r2SCAN+U predicts that orthorhombic FLi3MnO3 (Pmmm, #47) has a computed band gap of 1.3 eV.

DFT (r2SCAN) gives monoclinic F7RbSb2 (P21/m, #11) a computed band gap of 5.2 eV.

DFT (r2SCAN) gives orthorhombic AcGe2Ru2Tc2 (Cmmm, #65) a computed band gap of 0.0 eV.

hybrid DFT (HSE06) predicts that orthorhombic AsCs2GeSb (Pbam, #55) has a computed band gap of 1.1 eV.

hybrid DFT (HSE06) gives LiTl4F5 (I4/m) a computed band gap of 3.3 eV.

DFT (PBEsol) predicts that hexagonal Ba2Cu2K3 (P-6m2, #187) has a computed band gap of 0.0 eV.

hybrid DFT (HSE06) gives orthorhombic BrClHg (Cmc21, #36) a computed band gap of 3.5 eV.

an optimally tuned hybrid with spin-orbit coupling gives InOI (Pmmn) a computed band gap of 2.9 eV.

r2SCAN+rVV10 gives KUO3F (I4mm) a computed band gap of 2.0 eV.

hybrid DFT (HSE06) gives HgTaWS4 (Amm2) a computed band gap of 0.3 eV.

hybrid DFT (HSE06) gives K3VS4 (I-43m) a computed band gap of 2.5 eV.

hybrid DFT (HSE06) gives rhombohedral GeO3Ti (R-3, #148) a computed band gap of 1.9 eV.

hybrid DFT (HSE06) predicts that LaAgTi2O6 (Fm-3m) has a computed band gap of 2.9 eV.

r2SCAN+rVV10 predicts that rhombohedral InLaTe2 (R-3m, #166) has a computed band gap of 0.5 eV.

DFT (r2SCAN) predicts that Na4SnGe2S6 (C2) has a computed band gap of 2.0 eV. Experimentally, Na4SnGe2S6 (monoclinic) has a band gap of 2.06 eV.

DD-r2SCANH gives NaC4N3 (P-1) a computed band gap of 7.2 eV.

G0W0 with spin-orbit coupling predicts that monoclinic H2Li2NaP (P21/m, #11) has a computed band gap of 3.6 eV.

hybrid DFT (HSE06) gives B1 lead sulfide a computed band gap of 0.8 eV. Measurements on it find a band gap of 0.42 eV (NaCl type, 300 K, direct).

DFT (r2SCAN) gives rhombohedral C2MgO6Rb2 (R-3m, #166) a computed band gap of 5.0 eV.

hybrid DFT (HSE06) predicts that NaNbTeS (R3m) has a computed band gap of 0.9 eV.

hybrid DFT (HSE06) predicts that cubic AgAsLi2 (F-43m, #216) has a computed band gap of 0.3 eV.

hybrid DFT (HSE06) predicts that monoclinic HfSe3Tl2 (C2/m, #12) has a computed band gap of 1.5 eV.

hybrid DFT (HSE06) predicts that zinkosite (zinc sulfate) has a computed band gap of 6.2 eV.

DFT (r2SCAN) gives monoclinic BiS3Sb (P21/m, #11) a computed band gap of 0.9 eV.

hybrid DFT (HSE06) gives orthorhombic AuNa2O2Rb (Pnnm, #58) a computed band gap of 3.5 eV.

DFT (r2SCAN) gives Ti5Rh4Cd7 (P4/mmm) a computed band gap of 0.0 eV.

DFT (r2SCAN) predicts that PdAgH (R3m) has a computed band gap of 0.0 eV.

DFT (r2SCAN) gives TlV3O8 (Pc) a computed band gap of 2.0 eV.

hybrid DFT (HSE06) gives chalcopyrite silver indium sulfide (I-42d, #122) a computed band gap of 1.5 eV. Experimentally, it has a band gap of 1.9 eV (chalcopyrite, 298 K, low-temperature form).

hybrid DFT (HSE06) predicts that tetragonal scheelite bismuth vanadate (I41/a, #88) has a computed band gap of 3.2 eV.

hybrid DFT (HSE06) gives trigonal Bi2I2MgTe3 (P-3m1, #164) a computed band gap of 1.5 eV.

hybrid DFT (HSE06) predicts that corundum-type Mg4O9Ta2 (P-3c1, #165) has a computed band gap of 6.0 eV.